Calculated properties

Task: estimate the PBE result for Ta3O2 in #39.
Answer: formation enthalpy -1.51 eV/atom

Task: estimate the SevenNet-l3i5 (machine-learned potential) result for IrNi3Si4 in #26.
Answer: formation enthalpy -0.56 eV/atom